First-principles data

Q: What does DFT (PBEsol) give for Ni on Al's site at the 1/2⟨110⟩ 60° dislocation in Al [Fm-3m] (dislocation with b = 1/2⟨110⟩ lying along ⟨110⟩ in the (111) slip plane, defect–image distance 8.5 Å along the line)?
A: The distance between Ni and its closest neighboring atom at the core is 2.56 Å, the Loewdin partial charge of the nickel atom at the dislocation core is 0.60 e, the core-centre distance of the minimum-energy site is 2.9 Å and the percentage excess in Voronoi volume at its preferred site in the pristine core is -2.3 %.